{"formula": "orthorhombic NbLiO3", "sg": "Cmcm", "xc": "PBE", "density ρ [g cm⁻³]": 3.432, "mean nearest-neighbour distance [Å]": 1.913, "a [Å]": 6.607, "unit cell dimension b [Å]": 7.642, "c [Å]": 5.667, "minimum pair distance r_min around Nb sites [Å]": 1.785, "expt.": "NbLiO3 (R3c): density = 4644 kg/m³ (single crystal, 277 K)"}
{"formula": "trigonal AlIn2P3", "sg": "P3m1", "xc": "PBE", "density ρ [g cm⁻³]": 3.953, "mean nearest-neighbour distance [Å]": 2.474, "a [Å]": 4.104, "c [Å]": 20.13, "mean distance d_avg of the 4 nearest atoms from the P site [Å]": 2.516}
{"formula": "cubic AlSrLi3Te4", "sg": "P-43m", "case": "-2% (001) biaxial strain", "xc": "PBE", "density ρ [g cm⁻³]": 3.824, "mean nearest-neighbour distance [Å]": 2.771, "minimum first-shell distance around Al [Å]": 2.637, "distance from aluminum to the furthest atom in its first coordination sphere [Å]": 2.637, "out-of-plane strain ε_⊥ for the (001) orientation [%]": 1.958}
{"formula": "tetragonal Ga3SbAs2", "sg": "I-4m2", "xc": "PBEsol", "density ρ [g cm⁻³]": 5.407, "mean nearest-neighbour distance [Å]": 2.500, "a [Å]": 4.120, "c [Å]": 17.39, "mean distance d_avg of the 4 nearest atoms from the Sb site [Å]": 2.602}
{"formula": "monoclinic ZnHgSe2", "sg": "C2/m", "xc": "r²SCAN+D3(BJ)", "density ρ [g cm⁻³]": 8.118, "mean nearest-neighbour distance [Å]": 2.559, "a [Å]": 5.914, "unit cell dimension b [Å]": 5.379, "c [Å]": 10.90, "β (conventional cell) [°]": 91.37}
{"formula": "trigonal Ge2TaSbTe5", "sg": "P3m1", "xc": "rev-vdW-DF2", "density ρ [g cm⁻³]": 7.025, "mean nearest-neighbour distance [Å]": 2.834, "a [Å]": 3.912, "c [Å]": 19.37, "mean distance d_avg of the 6 nearest atoms from the Ta site [Å]": 2.840}
{"formula": "tetragonal VSrP2", "sg": "I4/mmm", "xc": "PBEsol", "density ρ [g cm⁻³]": 4.403, "mean nearest-neighbour distance [Å]": 2.608, "a [Å]": 3.650, "c [Å]": 22.71, "first-shell ⟨d⟩ at the P site [Å]": 2.695}
{"formula": "wurtzite GaSb", "sg": "P6_3mc", "xc": "PBE", "density ρ [g cm⁻³]": 5.302, "mean nearest-neighbour distance [Å]": 2.687, "a [Å]": 4.380, "c [Å]": 7.220, "mean distance d_avg of the 4 nearest atoms from the Ga site [Å]": 2.691, "expt.": "GaSb (F-43m): density = 5.6137 g/cm³ (single crystal, 298 K)"}
{"formula": "monoclinic AgLiCS3", "sg": "Cc", "xc": "PBEsol", "density ρ [g cm⁻³]": 3.447, "mean nearest-neighbour distance [Å]": 1.956, "a [Å]": 10.31, "unit cell dimension b [Å]": 6.050, "c [Å]": 7.346, "β (conventional cell) [°]": 110.3}
{"formula": "tetragonal NaInO", "sg": "P4/mmm", "xc": "PBEsol", "density ρ [g cm⁻³]": 5.125, "mean nearest-neighbour distance [Å]": 2.271, "a [Å]": 3.348, "c [Å]": 4.445, "mean distance d_avg of the 2 nearest atoms from the Na site [Å]": 2.368}
{"formula": "orthorhombic TaBiSr2O6", "sg": "Pmm2", "xc": "rVV10", "density ρ [g cm⁻³]": 6.418, "mean nearest-neighbour distance [Å]": 2.116, "a [Å]": 4.001, "unit cell dimension b [Å]": 7.769, "c [Å]": 5.503, "mean distance d_avg of the 6 nearest atoms from the Sr site [Å]": 2.711}
{"formula": "cubic LuS", "sg": "F-43m", "xc": "PBE", "density ρ [g cm⁻³]": 6.476, "mean nearest-neighbour distance [Å]": 2.583, "a [Å]": 5.966, "minimum pair distance r_min around Lu sites [Å]": 2.583}
{"formula": "trigonal SnO2", "sg": "P3_221", "xc": "PBE", "density ρ [g cm⁻³]": 4.554, "mean nearest-neighbour distance [Å]": 1.974, "a [Å]": 5.457, "c [Å]": 6.391, "mean distance d_avg of the 4 nearest atoms from the Sn site [Å]": 1.978, "expt.": "SnO2 (cassiterite, P42/mnm): density = 6.992 g/cm³ (299 K, X-ray diffraction)"}
{"formula": "trigonal ZrSiC2", "sg": "P3m1", "xc": "PBEsol", "density ρ [g cm⁻³]": 4.516, "mean nearest-neighbour distance [Å]": 1.979, "a [Å]": 3.316, "mean distance d_avg of the 4 nearest atoms from the Zr site [Å]": 2.134}
{"formula": "tetragonal CuEuSrO4", "sg": "I4mm", "xc": "LDA", "density ρ [g cm⁻³]": 7.297, "mean nearest-neighbour distance [Å]": 2.032, "a [Å]": 3.740, "c [Å]": 11.95, "mean distance d_avg of the 9 nearest atoms from the Eu site [Å]": 2.520}
{"formula": "PtAl", "sg": "P3m1", "xc": "PBE", "density ρ [g cm⁻³]": 11.90, "mean nearest-neighbour distance [Å]": 2.580, "a [Å]": 2.955, "c [Å]": 16.39, "mean distance d_avg of the 12 nearest atoms from the Pt site [Å]": 2.819, "expt.": "PtAl (P213): density = 12.8 g/cm³ (X-ray)"}